First-principles data

According to DFT (r2SCAN), Ni2CuSi2 (P2_1/m) has a net magnetic moment of 0.00 μB per atom.
At the r2SCAN+U level, Co2FeSbO6 (R3) shows a formation energy of -1.54 eV per atom.
According to DFT (r2SCAN), Ba3SrLa4V8O24 (P4/mmm) has a bulk modulus of 184 GPa.
According to DFT (r2SCAN), Mo2B2O9 (P2_1/c) has a volume of 12.7 Å³ per atom.